Simulation summary

gaseous Mg(OH)(dmap)⁻, doublet, anion of: (1-dimethylamino-2-propoxo)(hydroxo)magnesium / ωB97X-D3(BJ) (remark: the ion is at best metastable) / ZPE: 5.033 eV
bixbyite Y2O3, hafnium-for-yttrium substitution complexed with the hydrogen interstitial, charge -1, C1 symmetry, local vibrational mode: the highest of 3 / HSE06 at r²SCAN's lattice / harmonic wavenumber: 1169 1/cm
fully strained Si0.5Ge0.5 epilayer on (001)-oriented silicon, Ge atom (bonded to 2 Si at 2.41 to 2.49 Å and 1 Ge at 2.47 Å; 2.0 Å from the defect's centre; 6.2 Å into the Si0.5Ge0.5 from the interface) at a Ge vacancy (charge -1; spin moment 1 μB; 4.9 Å into the Si0.5Ge0.5 from the interface) in a stack / PBEsol ΔSCF on HSE06 geometries (remark: atoms' shifts narrowly missed their lab check; one small model of the interface; the mean of any spin-split line) / Ge 2p XPS peak shift towards higher binding energy from the mean peak position inside defect-free Si0.5Ge0.5: -0.72 eV
the reaction N2O* → N2* + O* on Mo(110) precovered with 1.8 CH2CHCHCH2 per nm², 1.12 nm² cell / RPBE//rev-vdW-DF2 (remark: not checked against measurements; the layer rearranges into a higher form than its reference, and a lower one may exist; an adsorbed state may be short-lived; it may split as it lands; the layer has a lower arrangement that the search missed) / ΔE of reaction with adsorbates at infinite separation: -3.21 eV
β-Si3N4, iridium interstitial, charge 0, spin 1/2, about C1 symmetry, nucleus: Si with 4 N at 1.72 to 1.74 Å, 3.54 Å from the atom with the most spin / r²SCAN on HSE06 geometries / ∫(ρ↑ − ρ↓) dV over the atom's Voronoi cell: 0.009 electrons
intermediate in the aqueous cleavage of the Si-O bond of Si(OSiH3)2(O⁻)-OSiH3 (a cluster model of SiO2 in an alkali) by OH⁻, 3 further explicit waters, etchant at 1 mol/L, associative path; at this point: adduct / ωB97M-V/SMD//B3LYP-D4 (remark: continuum solvation is poor at so high a charge) / bond order (Wiberg) of the Si–O linkage to the departing fragment: 0.46 / net atomic charge of the silicon centre from intrinsic atomic orbitals: 1.80 e / intrinsic atomic orbital (IAO) charge of the departing oxygen: -1.01 e
oxygen-vacancy–nitrogen complex near the interface of m-HfO2(001) grown on a-SiO2, 0.6 Å into the a-SiO2 from interface 1 / r2SCAN (remark: one site in one model; includes a wider rearrangement of the stack; its depth differs with its charge; the same calculation in HSE06 missed its lab check) / defect level (+3/+2) measured from the valence band edge of monoclinic HfO2: 0.57 eV
bilayer of GaSe-type Ga2SSe (S-Ga-Ga-Se from the bottom) on GaS sliding from AbbA BccB to AbbA CaaC stacking, stacking order: bottom → top, anions: uppercase, in-plane lattices: strained to match / rev-vdW-DF2 (remark: not checked against measurements) / unit-cell parameter: 3.645 Å / change in electrostatic potential difference across the slab (vacuum above minus vacuum below): 27.2 mV / 2D switchable OOP polarization (half the absolute change in dipole moment per area): 0.121 pC/m